First-principles data

We ran HSE on MgSc3O (space group Pmmm) and found that its enthalpy of formation is -1.23 eV atom⁻¹.

When KRbMg3GeP4 (space group P2) is calculated with r²SCAN, the enthalpy of formation is -0.64 eV atom⁻¹.